{"compound": "YGaCO", "space_group": "R-3m", "method": "DFT-PBEsol", "formation enthalpy [eV atom⁻¹]": -1.41}
{"compound": "CdO", "space_group": "R3m", "method": "PET-OMAD-S (machine-learned potential)", "frequency of the lowest Γ-point optical mode (negative values denote imaginary frequencies) [cm^-1]": 34.18}
{"compound": "BiCuOTe", "space_group": "P4/nmm", "method": "PET-MAD-S 1.6 (machine-learned potential)", "frequency of the lowest Γ-point optical mode (negative values denote imaginary frequencies) [cm^-1]": 39.39}
{"compound": "CsF6Os", "space_group": "R-3", "system": "[1-100] axis strained uniaxially by -1.5%", "method": "DFT (LDA)", "V/N [Å^3/atom]": 14.7}
{"compound": "HgZnSSe", "space_group": "R3m", "system": "-1% biaxial strain in the (0001) plane", "method": "Stillinger-Weber (force field)", "V/N [Å^3/atom]": 23.6}
{"compound": "Ga2GeTe", "space_group": "I-42d", "method": "PET-OMat-S (machine-learned potential)", "bulk elastic modulus [GPa]": 41}
{"compound": "orthorhombic BeN2Si", "method": "HISS", "frequency of the lowest Γ-point optical mode (negative values denote imaginary frequencies) [cm^-1]": 312.6}
{"compound": "Co4Si", "space_group": "I4/m", "system": "[001] axis strained uniaxially by -1.5%", "method": "DFT-r2SCAN", "frequency of the lowest Γ-point optical mode (negative values denote imaginary frequencies) [cm^-1]": 181.6}
{"compound": "S2Se4TiZr2", "space_group": "P3m1", "method": "HISS", "theoretical VBM–CBM gap [eV]": 0.98}
{"compound": "In3SbS3", "space_group": "Cm", "method": "DFT-PBEsol", "frequency of the lowest Γ-point optical mode (negative values denote imaginary frequencies) [cm^-1]": 15.94}
{"compound": "Nb", "space_group": "Fddd", "system": "under 6 GPa", "method": "WC", "theoretical VBM–CBM gap [eV]": 0.00, "expt.": "Nb (Im-3m) at ambient pressure: band gap 0 eV (a metal, no gap)"}
{"compound": "Ba4MgSe5", "space_group": "R-3m", "method": "SevenNet-l3i5 (machine-learned potential)", "frequency of the lowest Γ-point optical mode (negative values denote imaginary frequencies) [cm^-1]": 33.03}